Compound & Space group & Case & Method & Remark & Oxygen vacancy migration energy for three-dimensional diffusion [eV] \\
\hline
CoThO$_3$ & Pnma & ion: O, by: vacancy, directions: 3 & r2SCAN+U (on a learned potential's structures, which DFT didn't relax again where its forces were small, with any size correction from that potential's own relaxations) & here with no correction for the supercell's size & 0.89 \\